DFT results

At the DFT-PBE level, BaSrTi2O6 in No. 6 (+2.4% biaxial strain in the (001) plane, other dimensions held) shows an energy relative to the unstrained cell of 11.20 meV/atom and a mean in-plane stress, positive in tension of 5.658 GPa. At the SevenNet-l3i5 (machine-learned potential) level, CrN in No. 139 (-1% biaxial strain in the (001) plane) shows an energy relative to the unstrained cell of 0.238 meV/atom and a mean in-plane stress, positive in tension of -0.537 GPa. At the PET-OMat-S (machine-learned potential) level, Sn2C3Si3 in No. 8 (+0.75% uniaxial strain along [001]) shows an energy relative to the unstrained cell of 0.519 meV/atom and a uniaxial stress, positive in tension of 1.463 GPa. At the DFT (LDA) level, In5P2As3 in No. 44 (+1.5% biaxial strain in the (010) plane, other dimensions held) shows an energy relative to the unstrained cell of 5.441 meV/atom and a mean in-plane stress, positive in tension of 2.103 GPa.